Simulation summary

r2SCAN meta-GGA predicts that the substitutional Cu-S pair (both on Ru sites) in ruthenium (Ru) [P6$_3$/mmc, No. 194] (96-site cell, d$_{pair}$ = 2.86 Å, site-to-site distance 2.71 Å, 3 host neighbors in common) has a change in the relaxation volume on pairing of 0.3 Å³, a largest displacement of a host atom of 0.07 Å, a Bader charge of Cu of 0.08 e, a shortest Cu-Ru distance of 2.62 Å, a displacement of Cu off the lattice site of 0.07 Å and a Bader charge of S of -0.55 e.
PBEsol ΔSCF on r2SCAN+rVV10 geometries gives a C atom (in C4H12NSi; bonded to 2 H, N and C; one of 2 alike) of the adsorbed product of the step Ge-H* + SiH2(NEt2)2 → Ge-SiH2(NEt2)* + HNEt2 on Ge(100)-(2×1):H with H–Ge–Ge–H dimers (adsorbed at a surface density of 0.78 × 10¹⁴ per cm²) (remark: not checked against measurements; the product may have lower forms) a core-level C 1s binding-energy shift (relative to C bonded to 2 H, N and C in gaseous SiH2(NEt2)2) of -0.67 eV.
r2SCAN+rVV10 gives O$_3$ adsorbed on clean zinc-blende ZnS(110) (coverage 0.82 × 10¹⁴ cm⁻², molecular state) (remark: at best metastable, as a reacted form is lower in r2SCAN+rVV10) a deformation energy of the surface of 0.23 eV, a deformation energy of the adsorbate of 0.12 eV, an interaction energy of the deformed adsorbate and surface of -1.30 eV, a nonlocal dispersion term of the adsorption energy of -0.18 eV, a zero-point energy change on adsorption of 0.04 eV and a highest harmonic wavenumber of the adsorbate of 1127 cm-1.
ωB97M-V//r2SCAN+rVV10 gives CF$_2$ on the InP(100) 2×2 reconstruction, P-dimer terminated, one H per dimer (coverage 0.72 per nm², reacted: its C on 2 P, inserted into a surface bond, and in the surface 1 P-P bond opened) (remark: not checked against measurements; other products may be lower) a reactive adsorption energy from the gas (negative if exothermic) of -2.12 eV.
r2SCAN meta-GGA predicts that an Al–H defect pair (Al$_\text{Ge}$–H$_\text{i}$) in rutile germanium dioxide [P4$_2$/mnm, No. 136] (charge 0, C1 symmetry, local vibrational mode: the 2nd highest of 4, a bend or wag of H across its bond to O) has a share of the mode's kinetic energy (on the defect's H) of 0.96, a share of the mode's kinetic energy (on an O 0.98 Å from the defect's H) of 0.03 and an angle of the motion from the c axis (for the defect's H) of 84 degrees.
HSE06 on r2SCAN geometries predicts that an O atom (bonded to 3 In; to 4 In without the defect; 2.04 Å from the defect) at interstitial H (charge -1; as a hydroxyl; nearest metals In at 2.5 Å, In at 2.6 Å, In at 2.6 Å, In at 2.7 Å and In at 3.0 Å) in amorphous In2O3 (remark: such values missed their lab check; a learned potential made the glass; it may ionize in a larger cell; metals trap two of the electrons, and in HSE06 such forms are almost never as stable as charge +1; includes a lasting rearrangement of the glass; the sign means little, as η is near 1) has a quadrupole coupling C_Q of ¹⁷O of 4.39 MHz.
PBE0-D3(BJ)/SMD//B3LYP-D4 with 12 explicit outer waters gives the solution-phase reaction C$_2$H$_5$NO$_2$ + [Ge(C$_2$H$_4$NO$_2$)(OH)$_5$]²⁻ → H$_2$O + [Ge(C$_2$H$_4$NO$_2$)$_2$(OH)$_4$]²⁻ (solvent: water) (ligand, in any protonation state: glycinate) (remark: not checked against measurements, and ωB97M-V/SMD's mean absolute error on binding constants is 2.5 log units) a log10 of the equilibrium constant at 25 °C of -2.0.
rev-vdW-DF2 predicts that a SiH$_3$Cl adsorbate on Si-terminated TaSi$_2$(10$\bar{1}$2) bearing 9.2 Cl atoms nm⁻² (surface cell area 1.53 nm²) (remark: the surface itself rearranges; the layer rearranges into a lower form than its reference; may include a further rebuilding of the surface; the layer is metastable) has a net Bader charge on the adsorbate of 0.01 e, a work function change on adsorption of 0.02 eV and a highest harmonic wavenumber of the adsorbate of 2196 cm-1.